Computed values

According to RPBE, Bi₂Se₄Tl (R3̄m) (remark: on (0001)) has an electrochemical double layer capacitance per unit area at the RPBE level of 13.1 μF/cm² and a PZC (RPBE) of 0.74 V.
According to RPBE, AsPdS (P2₁3) (remark: on (100)) has an electrochemical double layer capacitance per unit area at the RPBE level of 13.0 μF/cm² and a PZC (RPBE) of 0.17 V.
According to RPBE, Sb₄Sn₃ (R3̄m) (remark: on (0001)) has an electrochemical double layer capacitance per unit area at the RPBE level of 15.6 μF/cm² and a PZC (RPBE) of -0.66 V.
According to RPBE, ZrMn6Sn6 (P6/mmm) (remark: on (0001)) has an electrochemical double layer capacitance per unit area at the RPBE level of 16.3 μF/cm² and a PZC (RPBE) of -0.41 V.
At the RPBE level, B₆Ga₃Ni₂₀ (Fm3̄m) (remark: on (111)) shows an electrochemical double layer capacitance per unit area at the RPBE level of 16.7 μF/cm² and a PZC (RPBE) of -0.01 V.